Calculated properties

Formula	Symmetry	Case	Theory	Result
Pd<sub>3</sub>Ni<sub>7</sub>(110) surface	No. 12	slab thickness = 10.4 Å	MEAM (force field)	surface energy γ 1.85 J m-2
wolframite-type scandium tantalate	-	substitutional Ge impurity at the Sc site, sublattice concentration 1/4	r2SCAN meta-GGA	substitution energy 7.63 eV